crystal & space group & case & functional & remark & result \\
\hline
amorphous indium gallium zinc oxide with an atomic ratio of In:Ga:Zn = 1:4:1 & - & Ga atom (bonded to 5 O; to 4 O without the defect; 3.15 Å from the defect) at an O vacancy holding one H (charge -1; as H on metal; the missing O was bonded to 1 In and 3 Ga; nearest metals Ga at 1.8 Å, Ga at 2.0 Å, In at 2.5 Å, Ga at 2.5 Å and Ga at 3.1 Å) & LAK on r2SCAN geometries & such values missed their lab check; a learned potential made the glass; metals trap two of the electrons, and in HSE06 such forms are almost never as stable as charge +1 & quadrupole coupling C_Q of ⁷¹Ga 12.1 MHz \\
otherwise hydrogen-terminated Si(110) surface & - & band of the Si-H stretch of SiH bonded to Ge and two Si (one mode per cell) at the reacting site after the step GeH4(g) → GeH3* + H* (at two bonded surface atoms (bare Ge and bare Ge)), 1.3 nm² supercell & rev-vdW-DF2 & the product may have lower forms & mean length of the stretching bonds 1.508 Å \\
monoclinic ZrO2 & P21/c & N on O's site next to Ti on Zr's site, charge 0, spin 1/2, on the O site with 3 Zr at a mean 2.09 Å, about C1 symmetry & HSE06 & this charge is never the stable one & net spin on all the N atoms 0.86 electrons; net spin on all the O atoms 0.17 electrons; net spin on all the Ti atoms -0.03 electrons; net spin on all the Zr atoms 0.00 electrons \\
cubic ruthenium monosilicide & Pm$\bar{3}$m & vacancy-assisted tungsten migration, on the Si sublattice, in a pair with one Si vacancy & optB86b-vdW on r2SCAN geometries & not checked against measurements; may not be converged with the cell's size & solute-vacancy binding energy (positive if they attract) 0.50 eV \\
hydrogen-covered diamond (001) with 2×1 periodicity & - & reaction SiH3(g) + H* → SiH4(g) (abstraction by a radical) at a surface C atom, surface cell area 1.01 nm² & r2SCAN+rVV10 & - & Si-H distance at the transition state (a bond that the reaction forms) 1.60 Å; C-H distance at the transition state (a bond that the reaction breaks) 1.65 Å; lower bound on the transition state's imaginary frequency 447 cm-1 \\
unmodified NiAl (110) surface & - & ordered monolayer of the sulfonic acid C8H18O3S (R-SO3H → RSO3* + ½ H2, R = octyl), areal density 4.33 nm⁻², 1-molecule supercell & optB88-vdW on rev-vdW-DF2 geometries & not checked against measurements; noisy by about 0.05 eV & work function of the uncoated surface 4.91 eV \\
clean (110)-oriented InAs surface & - & reaction Te(C2H5)2(g) → TeC2H5* + C2H5* (dissociative adsorption; TeC2H5 goes to the In atom and C2H5 to the As atom) at two bonded surface atoms (bare In and bare As), surface cell area 1.57 nm² & RPBE//r2SCAN+rVV10 & not checked against measurements & adsorption energy before reaction (negative if bound) -0.21 eV; reaction energy (from the separated reactants to the product) -0.31 eV \\
diffusion of the pair of substitutional Al and a vacancy on Si sites along the (103)[010] symmetric tilt grain boundary in C11b WSi2 & - & - & RPBE & not checked against measurements & migration barrier (along [010]) 1.52 eV; migration barrier (along [-301]) 2.24 eV; migration barrier in the easiest direction minus the bulk's 0.90 eV; migration barrier in the easiest direction minus the bulk's, plus the segregation energy -0.35 eV \\